{"formula": "triclinic Mo3TaSe6Te2", "sg": "No. 1", "case": "neutral Mo self-interstitial, 24 atoms per supercell", "xc": "HSE12s", "remark": "doubtful: the cells may differ in a second way, such as a distortion that only some of them made, so their differences needn't come from the stated change", "D(E) averaged from about 0.4 eV below to about 0.4 eV above EF [states/eV per atom]": 0.147}
{"formula": "tetragonal BiCa", "sg": "No. 123", "case": "(110) slab, thickness t = 5.2 Å", "xc": "hybrid DFT (HSE06)", "E_vac − EF [eV]": 3.9}
{"formula": "monoclinic Sr5N2Se2", "sg": "No. 12", "xc": "vdW-DF-cx", "electron effective mass [mₑ]": 0.23}
{"formula": "tetragonal AlCa2O4", "sg": "No. 139", "case": "Al-site Zn, 1 of 5 replaced", "xc": "SevenNet-l3i5 (machine-learned potential)", "substitution energy E_sub [eV]": 6.2}
{"formula": "alpha-Ga2O3", "case": "Ga-site Ir, 1 of 16 replaced", "xc": "DD-r2SCANH", "calculated energy of the lowest unoccupied state relative to the highest occupied state [eV]": 3.974}
{"formula": "tetragonal Zn4La2MgSi3", "sg": "No. 115", "case": "Zn-site Ni (site 3 of 3), x_Ni = 6.25%", "xc": "hybrid DFT (HSE06)", "D(E) averaged from about 0.4 eV below to about 0.4 eV above EF [states/eV per atom]": 0.208}
{"formula": "orthorhombic Al6GaP4As3", "sg": "No. 44", "case": "P-site C (site 2 of 2), 1 of 8 replaced", "xc": "hybrid DFT (HSE06)", "calculated widest DOS gap near the Fermi level EF [eV]": 1.585, "calculated energy of the lowest unoccupied state relative to the highest occupied state [eV]": 0.000}
{"formula": "Pb4Sn2S3Se3", "sg": "Pmm2", "xc": "MS1", "calculated energy of the lowest unoccupied state relative to the highest occupied state [eV]": 0.069}